{"formula": "ThAu4Pb", "sg": "F-43m", "case": "(100) face", "xc": "DFT-r2SCAN", "E_surf [J m⁻²]": 0.76}
{"formula": "BaLaGa", "sg": "Pmmn", "xc": "r2SCAN+rVV10", "formation energy per atom [eV/atom]": -0.43}
{"formula": "Al2TeO6", "sg": "Fddd", "xc": "DFT-HSE06", "computed E_g^dir [eV]": 4.65}
{"formula": "Na2HfO3", "sg": "C2/m", "xc": "DFT-HSE06", "net spin moment [Bohr magnetons per atom]": 0.00}
{"formula": "Sb in the Cu matrix at −1.5 GPa and a temperature of 360 °C", "xc": "PBEsol energies in the five-frequency model", "remark": "positive pressure is hydrostatic tension", "overall activation energy for diffusion of solute atoms [eV]": 1.80}
{"formula": "CsAsO2", "sg": "Pbcm", "case": "(100) surface", "xc": "r2SCAN+rVV10", "ionization energy [eV]": 5.84}
{"formula": "AcNiGe2", "sg": "Pmmn", "case": "(010) face, no spin", "xc": "DFT-r2SCAN", "E_vac − E_F [eV]": 3.53}
{"formula": "ThScGe", "sg": "I4/mmm", "xc": "DFT-r2SCAN", "crystal density [g/cm³]": 7.86, "energy of cohesion [eV/atom]": 5.34, "DOS(E_F) [per eV per atom]": 0.665}
{"formula": "CaCoSi", "sg": "P4/nmm", "case": "(001) face", "xc": "PET-MAD (on structures that it relaxed, not DFT)", "E_a(NH3(g) dissociative adsorption, MLIP//MLIP) [eV]": 0.11, "ΔE‡(NH3* dissociation, MLIP//MLIP) [eV]": 0.75}
{"formula": "Ni7AlSb2", "sg": "C2/m", "xc": "DFT-r2SCAN", "formation energy per atom [eV/atom]": -0.15}
{"formula": "YSc(PO4)2", "sg": "I-4m2", "xc": "DD-r2SCANH with spin-orbit coupling", "computed band gap [eV]": 7.98}
{"formula": "V2BN", "sg": "Cmcm", "xc": "r2SCAN+rVV10", "net spin moment [Bohr magnetons per atom]": 0.00}
{"formula": "LiAlTe2", "sg": "P-4m2", "xc": "r2SCAN+rVV10", "crystal density [g/cm³]": 4.10, "energy of cohesion [eV/atom]": 3.40}
{"formula": "sodium-doped SnS with a dopant concentration of 10^19.48 cm⁻³, grown at 300 °C and anion share 1", "xc": "VASP (PBEsol)", "log10 of the free hole concentration p in cm⁻³": 19.49, "acceptor energy level [eV]": 0.00140, "log₁₀ of the solubility C_sol in cm⁻³": 20.09, "thermodynamic supersaturation [eV]": -0.175}
{"formula": "ZrO2: monoclinic ZrO2 with 2 N and 3 H added, in charge state +1, structure 2ee10f", "xc": "Our DFT code (PBEsol)", "energy difference ΔE with respect to the starting configuration [eV]": 0.76}
{"formula": "MgRh6Ge4", "sg": "P-6m2", "case": "(20-21) face", "xc": "learned potential, on a structure that it relaxed and DFT didn't", "adsorption energy of atomic nitrogen with the structure optimized and evaluated by a machine-learning potential [eV]": -0.26, "adsorption energy of atomic oxygen with the structure optimized and evaluated by a machine-learning potential [eV]": 0.07, "E_ads(N) − E_ads(O) (MLIP relaxation and energies) [eV]": -0.33}
{"formula": "CsPd4Al2Te2", "sg": "I4/mmm", "case": "(001) face", "xc": "r2SCAN+rVV10", "E_vac − E_F [eV]": 1.67}
{"formula": "PbHfS3", "sg": "Pnma", "xc": "DFT-HSE06", "computed E_g^dir [eV]": 2.03}
{"formula": "Li4TeI2", "sg": "P-3m1", "xc": "r2SCAN+rVV10", "net spin moment [Bohr magnetons per atom]": 0.00}
{"formula": "35 nm P-doped Si layer (1×10²¹ cm⁻³) on a substrate doped with In (1×10¹⁸ cm⁻³) after annealing at 1250 °C for 0.0015 s", "xc": "VASP (LDA)", "sheet resistance [Ω/sq]": 126, "surface active concentration C_act [10¹⁹ cm⁻³]": 44.4}
{"formula": "Al2GeS4", "sg": "I4", "xc": "r2SCAN+rVV10", "formation energy per atom [eV/atom]": -0.88}
{"formula": "300 °C-grown SnS + 10% SnSe alloy (anion share 0.85, Na dopant at 10^17.8 atoms/cm³)", "xc": "Our DFT code (r2SCAN)", "remark": "an upper limit", "log10 of the compensating charge density in e/cm³": 12}
{"formula": "Al2CO", "sg": "Pmc2_1", "xc": "DFT-HSE06", "computed E_g^dir [eV]": 3.62}
{"formula": "HfCl4", "sg": "P2/c", "xc": "r2SCAN+rVV10", "net spin moment [Bohr magnetons per atom]": 0.00}